First-principles data

Cl1 Cs4 I4 Tl1 in I4, #79, uniaxial strain ∥ [100]: +1.6% by PET-OMAD-S (machine-learned potential) -> frequency of the lowest Γ-point optical mode (negative values denote imaginary frequencies) 19.37 cm⁻¹
Al1 B1 P2 in P-4m2, #115 by DFT (r2SCAN) (remark: without LO-TO splitting) -> top zone-centre optical mode 673 cm⁻¹